First-principles data

r²SCAN+rVV10 run on TaGe2 (P3212), Co substituting for Ge, 1 in 18 (remark: doubtful: it includes the strain energy of another functional's geometry) finished: substitution energy = 0.57 eV
PET-MAD-S 1.6 (machine-learned potential) run on Ta5W3 (R32) finished: bulk modulus = 191 GPa
r2SCAN run on Cd₂Pb₂S₃Te (Pm), Ga-for-Pb substitution (4-fold site), substituted fraction x = 1/8 finished: a = 7.226 Å, cell parameter along the b axis = 4.280 Å, unit cell dimension c = 7.653 Å, average bond length at the dopant site (4 nearest neighbors) = 2.441 Å, volume change per atom = -2.537 %
r²SCAN+rVV10 run on BaCaAsP (P3m1) (remark: doubtful: it includes the strain energy of another functional's geometry) finished: excess enthalpy over a mechanical mixture of P6̄m2 BaCaAs₂ and P6̄m2 BaCaP₂ = 8.702 meV/atom